First-principles data

Compound  Symmetry  Theory  Heavier-carrier mean m* [mₑ]
cubic Ba$_3$PbS$_4$  Pm$\bar{3}$m  r2SCAN+rVV10  0.31